Calculated properties

SnPtSe4 (space group P-3m1), neutral Se vacancy (next to 3 Sn), 24-atom cell, from the pure elements by PET-MAD-S 1.6 (machine-learned potential) (remark: doubtful: it includes the strain energy of another functional's geometry) → defect formation energy 1.58 eV
Li4Fe4S4Te3Se (space group P3m1, #156) by PBEsol (remark: doubtful: it includes the strain energy of another functional's geometry) → energy of mixing from LiFeSSe and LiFeSTe in the P3m1 structure -2.509 meV/atom
stannous oxide (SnO) (space group Pnma, #62), two-dimensional structure, 2 layers by rVV10 → electron affinity 3.22 eV; vs expt.: SnO (P4/nmm): electron affinity = 3.8 eV (printed film about 4 nm thick, UPS)
NbSiC2 (space group P63mc), Sb substituting for Nb, 1 in 8 by LDA → density of states within about 0.4 eV of the Fermi level 0.412 states/eV per atom
CuPt-type In0.5Ga0.5P, (11-20) slab, 6.1 Å film by PBEsol → ionization energy 5.29 eV
monoclinic GaAlO3 (space group C2/m), neutral O vacancy (next to 1 Al and 3 Ga), 30-atom cell by PBEsol → mean outward shift of the defect site's first shell of neighbours -0.053 Å, largest shift of a host atom 0.161 Å
cadmium telluride (CdTe), neutral cadmium vacancy (VCd), 32-atom cell by PBE+D4 (remark: doubtful) → net spin moment of the cell 0.130 μB, largest spin moment on one atom 0.010 μB
gallium(III) nitride (GaN), (10-10) slab, 5.5 Å film by PBEsol+D3(BJ) → ionization energy 5.81 eV; vs expt.: GaN (P63mc): ionisation energy = 7.5 eV (p-type; sum of electron affinity and band gap)
titanium orthosilicate (TiSiO4) (space group Pmn21, #31), arsenic substitutional on oxygen (AsO) (next to 1 Si and 2 Ti), 12.5% As by SCAN → net spin moment of the cell 1.034 μB, largest spin moment on one atom 0.299 μB
copper(II) oxide (CuO) (space group P42/mmc, #131), neutral oxygen self-interstitial (O_i), 32-atom cell by r²SCAN → density of states within about 0.4 eV of the Fermi level 0.502 states/eV per atom
Ga2AlN3 (space group Imm2, #44), (010) slab, 18.9 Å film by PBE (remark: doubtful: it includes the strain energy of another functional's geometry) → surface energy 1.78 J/m2
In2Al3As5 (space group I-4m2), (100) surface, 8.3 Å film by PBE (remark: doubtful: it includes the strain energy of another functional's geometry) → surface energy 0.58 J/m2
Ni2Cu3 (space group R-3m), (10-11) surface, 6.4 Å film by MEAM (force field) → surface energy 1.58 J/m2
In2Al3As2Sb3 (space group Cm, #8), neutral arsenic antisite on the indium site (AsIn) (next to 4 Sb), 30-atom cell by r²SCAN → mean outward shift of the defect site's first shell of neighbours -0.024 Å, largest shift of a host atom 0.158 Å
HfNiGeSi (space group Pmn21, #31), (100) slab, 5.8 Å film by PET-OMat-S (machine-learned potential) → surface energy 1.25 J/m2
CoNiSi4 (space group P4/mmm, #123) by rVV10 → density of states within about 0.2 eV of the Fermi level 0.189 states/eV per atom
tetrataenite (NiFe), (110) slab, 10.5 Å film by PBE (remark: doubtful) → spin polarisation near the Fermi level -61.44 %
Si2GeN4 (space group Imma), neutral N vacancy (next to 2 Ge and 2 Si), 28-atom cell, from the pure elements by r2SCAN+D3(BJ)-ATM → defect formation energy 4.57 eV
Mg2Pt3O8 (space group R-3m), (0001) surface, 4.8 Å film by PBEsol → ionization energy 4.38 eV
Ge2BiSbTe4Se (space group Cm, #8) by PET-MAD-S 1.6 (machine-learned potential) → energy of formation -0.11 eV/atom
NaMnSb (space group P4/nmm), (100) surface, 8.7 Å film by PBEsol (remark: not the ground state) → mean distance to the nearest neighbour 2.718 Å, distance between the film's outermost nuclei 6.475 Å, shortest distance between two atoms 2.533 Å
magnesium tin nitride (MgSnN2) (space group R3m, #160), (11-20) slab, 3.4 Å film by PBE+D3(BJ) → electron affinity 4.16 eV
TaNI (space group P3m1, #156), two-dimensional structure, 1 layer by PBE+D3(BJ) → energy of formation -0.34 eV/atom
In2Ga2S3Se (space group P3m1, #156), neutral indium vacancy (VIn) (next to 1 Ga and 3 Se), 32-atom cell, from the pure elements by vdW-DF-cx (remark: doubtful: it includes the strain energy of another functional's geometry) → defect formation energy 2.60 eV